| Crystal | Symmetry | Case | Method | Remark | Result |
|---|---|---|---|---|---|
| cubic Al2 Au1 | Fm-3m | N bound to the Al vacancy, N next to 4 Al, one Au atom moved from its own site to a site of Al | PBEsol on rescaled r²SCAN geometries | not checked against measurements | interstitial N–vacancy binding energy without zero-point correction (positive = attractive) 1.48 eV; N–vacancy binding energy (relative to interstitial N, positive for attraction, with r2SCAN ZPE correction) 1.47 eV |
| a-InGaZnO$_{4}$ model prepared by cooling at 270 K/ps | - | In atom (bonded to 5 O; to 6 O without the defect; 2.58 Å from the defect) at an O vacancy holding one H (charge +1; as H on metal; the missing O was bonded to 2 In and 1 Ga; nearest metals Ga at 1.9 Å, In at 2.3 Å, In at 2.6 Å, Zn at 2.8 Å and In at 3.1 Å) | LAK on r²SCAN geometries | such values missed their lab check, which had only other elements; a learned potential made the glass | C_Q(¹¹⁵In) 273 MHz |
| gaseous ZrCpBr2 | - | name: dibromo(cyclopentadienyl)zirconium | ωB97X-D3(BJ) | - | E$_{ZPE}$ 2.360 eV |
| a bilayer of PtSSe (S-Pt-Se from the bottom) on H-MoTe2 in AbA AbC stacking | - | sites lettered from the bottom, anions in capitals, strained to a common lattice | optB86b-vdW | not checked against measurements; sensitive to the choice of valence shells | E − E(AbA BcA) 124.11 meV per unit cell; interlayer gap Δz between the interfacial atomic planes 3.851 Å |
| amorphous In-Ga-Zn oxide (In:Ga:Zn = 2:1:1) | - | Ga atom (bonded to 5 O; 3.93 Å from the defect) at interstitial H (charge +1; as a hydroxyl; nearest metals Zn at 2.3 Å, Zn at 2.3 Å, In at 2.6 Å, Ga at 2.8 Å and In at 3.0 Å) | LAK on r²SCAN geometries | such values missed their lab check; a learned potential made the glass | C_Q(⁷¹Ga) 12.1 MHz |
| Co + Se system (two neutral atoms in free space) | - | lowest electronic state found, spin-unrestricted | scalar-relativistic CCSD(T) | unlike r2SCAN's | number of spin-up minus spin-down electrons with the atoms 1 Å apart 1 |
| formation of rearranged Pd(OAc)⁻ and neutral OAc by DEA to gaseous Pd(OAc)$_{2}$ | - | - | ωB97M-V//ωB97X-D3(BJ) | not checked against measurements | thermodynamic threshold (T = 0 K) 2.04 eV |
| hydrogenated amorphous carbon (a-C:H, 36 at.% H, C$_{96}$H$_{54}$ cell) | - | one H2O molecule, at one cell's lowest site, centred 2.59 Å from the nearest atom of the undisturbed glass, closest contact H to H 2.25 Å, at rest | r²SCAN+rVV10 | the glass is a bond-switching model; for the intact gas, which may also react with the glass | molecular Bader charge -0.03 e; maximum intramolecular bond length d$_{max}$ 0.975 Å; Δr$_{max}$ of the host atoms 0.03 Å; glass-network distortion energy ΔE$_{dist}$ 0.01 eV |
| reaction MoH2Cp2(g) + 4/3 (CH3)2NNH2(g) → Mo(s) + 2 cyclo[CH2CH2CH2CHCH](g) + 4/3 CH3NCH2(g) + 2/3 N2(g) | - | - | r²SCAN+rVV10//rev-vdW-DF2 | this method missed its lab check, putting depositions too far uphill | reaction energy (electronic) -1.34 eV; reaction Gibbs energy at 200 °C with all gaseous species at partial pressures of 1 bar -2.73 eV; reaction Gibbs energy at 300 °C with all gaseous species at partial pressures of 1 bar -3.02 eV; reaction Gibbs energy at 400 °C with all gaseous species at partial pressures of 1 bar -3.30 eV |
| a free-standing (100) film of 6 cation layers cut from θ (C2/m) Al2O3 | - | indexed on a 11.8 × 2.9 × 5.6 Å cell, 2×1 cell, with 1 × (O replaced by 2 F) on each face per 33 Å² cell | r²SCAN+rVV10 | the same calculation in HSE06 missed its lab check; the k-mesh can miss a band edge | ionisation potential from the bulk valence band maximum averaged over the two faces 9.41 eV |
| hexagonal Al1 C1 Ti2 | P6$_{3}$/mmc | B bound to the C vacancy, B next to 6 Ti | r2SCAN | - | Bader charge on B -1.86 e; V$_{Bader}$(B) 13.8 Å3 |
| gas-phase reaction MoO2Br2 + cyclo[OSiH2OSiH2OSiH2OSiH2] → MoO2(OSiH2OSiH2OSiH2OSiH2Br)Br | - | second reactant: a molecular model of a siloxane ring of four Si; surface modeled: silica | transition-state theory with Eckart tunneling on r²SCAN-D4//ωB97X-D3(BJ) | not checked against measurements | log10 k at 100 °C (high-pressure limit, k in cm³ molecule⁻¹ s⁻¹) -30.3; log10 k at 200 °C (high-pressure limit, k in cm³ molecule⁻¹ s⁻¹) -27.4; log10 k at 300 °C (high-pressure limit, k in cm³ molecule⁻¹ s⁻¹) -25.4; log10 k at 400 °C (high-pressure limit, k in cm³ molecule⁻¹ s⁻¹) -24.0 |
| a-Si$_{3}$N$_{4}$ surface bearing 4.3 NH$_{2}$ groups and 4.3 NH groups per nm² | - | reaction N-H* + IMe → N* and (IMe·H)* (IMe = 1,3-dimethylimidazol-2-ylidene), 1.16 nm² cell, gas at 10 Pa | transition-state theory on r²SCAN+rVV10 | this method missed its lab check on sticking probabilities; its edge-sharing tetrahedra may be unusually reactive; one patch of a glass that a learned potential made; the product can fall back, so it assumes a further step that takes 1 s; the slab has a lower form | log10 of the site-normalized net reaction rate in s⁻¹ at 150 °C, with competing channels neglected -7.9; log10 of the site-normalized net reaction rate in s⁻¹ at 250 °C, with competing channels neglected -9.0; log10 of the site-normalized net reaction rate in s⁻¹ at 350 °C, with competing channels neglected -9.7; log10 of the site-normalized net reaction rate in s⁻¹ at 450 °C, with competing channels neglected -10.3 |
| fluorinated anatase TiO$_{2}$(101) at 10.3 F/nm² | - | ligand transfer F* + Si(CH3)4 → CH3* + SiF(CH3)3, which hands CH3 to a top Ti atom (originally bonded to 4 O and 2 F), 1.16 nm² cell | r²SCAN+rVV10 | - | Bader atomic charge of the reacting titanium atom in the transition-state structure 2.29 e; Bader atomic charge of the reacting fluorine atom in the transition-state structure -0.72 e; Bader atomic charge of the reacting silicon atom in the transition-state structure 2.87 e; Bader atomic charge of the reacting carbon atom in the transition-state structure -0.36 e |
| gas-phase reaction [LaH3]2 → 2 LaH3 | - | - | ωB97M-V//PBE0-D3(BJ) | not checked against measurements | reaction enthalpy for dissociation at 298 K 292.5 kJ/mol; ΔG (298 K, 1 bar) 237 kJ/mol; ΔG (500 K, 1 bar) 200 kJ/mol; ΔG (700 K, 1 bar) 163 kJ/mol |
| Si(001)–SiO$_{2}$ interface model 3 | - | Si atom (bonded to 1 O at 1.64 Å and 2 Si at 2.32 to 2.33 Å; 0.0 Å from the defect's centre; 0.8 Å into the Si from the interface) at a Si dangling bond (backed by two Si and one O) (charge 0; spin moment 1 μB; 0.8 Å into the Si from the interface) in a stack | HSE06 | one small model of the interface | ground-state intrinsic atomic orbital (IAO) charge on the silicon atom 0.55 e |
| cubic Ir | Fm-3m | freestanding NW (wire axis ∥ [110], D = 1.24 nm), 23 atoms per repeat | RPBE on rescaled r²SCAN geometries | this method missed its lab check on elements' work functions | Φ 5.12 eV |
| Mg1 O1 | - | H$_{i}$, charge -1, no free-carrier scattering, 1e20 defects/cm³, 300 K, relaxation-time approximation | r²SCAN + T-matrix and Boltzmann transport | this method missed its lab check on dopants that give free carriers; the defect's scattering is probably a little low | frequency below which phonons contribute 50% of κ$_{L}$ 6.1 THz; Λ$_{ph}$ at 50% cumulative κ$_{ph}$ 30 nm |
| Li4Ba3Sb4 | Immm | r2SCAN structure, axes a < b < c | LAK | without dispersion, so weakly bound layers or chains may lie too far apart; its Fermi surface is small, so slight doping could change this greatly; it has a gap, or nearly one, in some functional, so may be no metal | ⟨v$_{F}$⟩ 2.43 ×10⁵ m/s |
| molybdenum interstitial in amorphous Ni$_{50}$Ta$_{50}$ | - | relaxed from the largest voids, mean over sites | RPBE on r²SCAN geometries | the same calculation in r2SCAN missed its lab check; a learned potential made the glass; single hops understate the barrier to diffusion | single-hop diffusion barrier, easiest hop 1.31 eV |
| otherwise hydrogen-covered silicon (001)-(2×1) surface | - | reaction SiH2Cl2(g) → SiHCl2* + H* (dissociative adsorption; SiHCl2 goes to the Ge atom and H to the Si atom) at the two atoms of one dimer (bare Si and bare Ge), 2.36 nm² cell | HSE06-D3(BJ)//r²SCAN+rVV10 | not checked against measurements | E$_{ads}$ of the unreacted molecule (negative = bound) -0.52 eV; energy change on going from the separated reactants to the product -2.36 eV |
| amorphous SiO2 with 4.1 OH per nm² | - | inhibitor layer of trichloro(propyl)silane (bound by Si(nPr)Cl3 + H* → SiC3H7Cl2* + HCl), 1.45 nm² cell, 0.7 molecules per nm² | r²SCAN+rVV10 | one patch of a glass that a learned potential made; the slab has a lower form; this layer may not form | mean silicon-oxygen bond length to the surface 1.61 Å; mean Q$_{Bader}$ of a molecule's largest adsorbed fragment 0.87 e; difference in cell dipole moment, inhibited minus uninhibited surface (positive if its positive end points outward) -0.05 e Å |
| P + Co system (two neutral atoms in free space) | - | lowest electronic state found, spin-unrestricted | scalar-relativistic r²SCAN | - | expectation value of the S² operator with the atoms 1.8 Å apart 6.03; expectation value of the S² operator with the atoms 2 Å apart 6.06 |
| wurtzite CdS | P6$_{3}$mc | N$_{i}$ | r²SCAN+rVV10 with HSE06 band edges | a lower state may be missing | highest stable charge q 1 e; lowest stable charge state -1 e |